Crystal, Space group, Case, Method, Work function [eV]
1H-CaAlSi, P-6m2, "(11-20) surface, 4.2 Å film", PBEsol, 3.8